Simulation summary

| Crystal | Symmetry | System | Functional | Remark | Harmonic frequency ω [cm^-1] |
|---|---|---|---|---|---|
| wurtzite GaN | P63mc | Si on Ga's site next to a vacancy of Ga, charge 0, C1 symmetry, local vibrational mode: the 3rd highest of 7, mainly a stretch of N-Si | RPBE at r2SCAN's lattice | the ground state's spin is unsure; may lie within the host's longitudinal optical band | 748 |